Calculated properties

compound  space group  theory  highest polar longitudinal optical phonon frequency [cm-1]
Cs7Cd3Br13  I4/mcm, tetragonal  r²SCAN and r²SCAN+rVV10  215
In(SeO3)F  P21/m, monoclinic  r2SCAN  879
Ag8SF6  R-3, rhombohedral  r2SCAN  375
CaAl2SiN4  Pmn21  r2SCAN  971